Computed values

We ran DFT (PBEsol) on ordered In0.5Al0.5P0.75As0.25 [R3m] (uniaxial [0001] strain of +2%, laterally clamped) and found that its strain energy per atom is 3.982 meV/atom and its σ (uniaxial, tension positive) is 2.696 GPa. When TeSe2 [C2] (uniaxial [010] strain of +1.6%, laterally clamped) is calculated with optPBE-vdW (remark: doubtful: it relaxed to a cell whose proportions differ from the given one's by over 8%; without LO-TO splitting), the top zone-centre optical mode is 173 cm⁻¹. We ran DFT (PBEsol) on Pb2ZnSnTe4 [P4mm] and found that its V/N is 30.4 Å3/atom. When PbGe9Si2 [P3m1] is calculated with DFT (PBEsol), the bulk modulus B is 65 GPa.